Simulation summary

r2SCAN+rVV10 gives the polar Pca2₁ phase of HfO2 with 6.25 cat.% Ba and compensating vacancies on 3.12% of O sites ((111)-oriented film at -2% biaxial strain, single Hf30Ba2O62 special quasirandom structure) an effective coordination number of Ba of 6.7, a mean interatomic distance from Ba to its bonded neighbors of 2.583 Å, an effective coordination number of Hf of 6.5, a mean interatomic distance from Hf to its bonded neighbors of 2.111 Å, an effective coordination number of O of 3.2 and a mean interatomic distance from O to its bonded neighbors of 2.112 Å.
r2SCAN+rVV10 gives a perovskite superlattice with SrTiO3 and BaZrO3 layered parallel to the (111) plane (2 + 2 cation layers per period, relaxed at zero stress, P1) (remark: not checked against measurements) an effective coordination number of Ba of 11.8, a maximum displacement d_max of Ba from its ideal site of 0.08 Å, a ⟨Ti–X⟩ bond length of 1.977 Å, a shortest nearest-neighbour bond length at Ti sites of 1.953 Å, an effective coordination number of Ti of 6 and a maximum displacement d_max of Ti from its ideal site of 0.07 Å.
r2SCAN+rVV10 gives a perovskite superlattice with SrZrO3 and BaZrO3 layered parallel to the (111) plane (2 cation layers alternating with 2, no applied stress, P-1 space group) (remark: not checked against measurements) an effective coordination number of Ba of 10.8, a maximum displacement d_max of Ba from its ideal site of 0.01 Å, a ⟨Zr–X⟩ bond length of 2.097 Å, a shortest nearest-neighbour bond length at Zr sites of 2.091 Å, an effective coordination number of Zr of 6 and a maximum displacement d_max of Zr from its ideal site of 0.04 Å.